Calculated properties

crystal, system, theory, remark, result
C2/m TiO(20-1) on R-3m CuRhO2(01-12), -, r²SCAN+rVV10 with HSE06 band edges, this method failed a lab check: a barrier's change between two metals on one substrate, Schottky barrier Φ_n 1.20 eV; Schottky barrier Φ_p 1.09 eV
"LaLu0.5Ga0.5O3/Pb0.5Sr0.5TiO3, coherently strained to (001)-oriented NdScO3", -, a dielectric-dependent hybrid + SOC, -, valence band offset ΔE_v (positive if lower in Pb0.5Sr0.5TiO3) -0.712 eV; calculated energy gap of LaLu0.5Ga0.5O3 6.605 eV; calculated energy gap of Pb0.5Sr0.5TiO3 2.633 eV
B2O3 (01−11)/Tl (0001) interface, -, r²SCAN+rVV10, -, interface spacing 2.89 Å
Cmcm LaRh(111) on Fddd RuGa2(111), -, r²SCAN+rVV10, this method failed a lab check: work of separation, work of separation per unit area 2.49 J m⁻²
"Si (111) with a Nb5Si3 overlayer, with Ba segregated at the interface", -, r2SCAN, -, γ_int 1.13 J m⁻²
cubic Y2Ti2O7 (100)/monoclinic ScTaO4 (010), -, r²SCAN+rVV10 with HSE06 band edges, -, valence band offset ΔE_v (positive if lower in ScTaO4) -0.61 eV; conduction band offset ΔE_c (positive if lower in ScTaO4) -1.90 eV
"La-for-Ni substitution at the NiGe/Ge interface, NiGe(101) ∥ Ge(111)", 2D concentration of 1.79×10¹⁴ atoms per cm², r2SCAN, another sort of site lies lower; a lone dopant may differ; an idealized interface; this method failed its lab check, Schottky barrier height for electrons 0.28 eV; p-type Schottky barrier height 0.08 eV
orthorhombic Hf3AlN (001)/orthorhombic Ca3GeO (110) interface, -, r²SCAN+rVV10, this method failed a lab check: work of separation, work of separation per unit area 2.24 J m⁻²
amorphous Ta0.7Zr0.3O2.35 on a SiGe substrate, -, r2SCAN, a learned potential made the glass; this method failed its lab check, volumetric mass density of the gate dielectric 6.533 g/cm³; relative permittivity of the insulating film at optical frequencies 4.086
C2/m CuAl(11-2) on R-3m RbSmSe2(10-14), -, r²SCAN+rVV10, -, minimum atom–atom distance between film and substrate 2.37 Å; interface dipole potential step ΔV 1.19 eV
"tetragonal CdZnTe2 (001) [zincblende (100)]/zinc-blende ZnTe (100), coincidence cell 2", -, r²SCAN+rVV10 with HSE06 band edges, not checked against measurements, valence band offset ΔE_v (positive if lower in ZnTe) -0.02 eV; conduction band offset ΔE_c (positive if lower in ZnTe) -0.53 eV
amorphous Ta0.6Al0.4O2.1 on a GaN substrate, -, r²SCAN with hybrid band edges, a learned potential made the glass, hole barrier height 1.421 eV
Ge (110) with a Mo3Os overlayer, -, r²SCAN with HSE06 band edges, this method failed its lab check, Schottky barrier Φ_n 0.62 eV; Schottky barrier Φ_p 0.03 eV
ferroelectric orthorhombic ZrO2 (100)/pyrochlore Gd2Ti2O7 (100) interface, -, r²SCAN+rVV10, -, work of separation per unit area 1.95 J m⁻²; minimum atom–atom distance between film and substrate 1.98 Å
proustite Ag3AsS3 (11-20)/hexagonal BN (0001) interface, -, r²SCAN+rVV10, -, work of separation per unit area 0.30 J m⁻²; minimum atom–atom distance between film and substrate 3.10 Å; interface dipole potential step ΔV 0.39 eV
R-3c LaAlO3(11-20) on R-3c PrAlO3(10-14), -, r²SCAN+rVV10, -, work of separation per unit area 3.71 J m⁻²; minimum atom–atom distance between film and substrate 1.89 Å; interface dipole potential step ΔV -0.15 eV